DFT results

r²SCAN gives interstitial Li atom in the vicinity of the a-HfO2/a-InGaZn4O7 interface (1.6 Å into the amorphous InGaZn4O7 from interface 2, bonded to 4 O + 1 Zn at charge +1) (remark: one site in one model; shallow levels aren't counted; includes a wider rearrangement of the stack) a thermodynamically stable charge state for all Fermi levels in the gap of amorphous InGaZn4O7 of 1 e.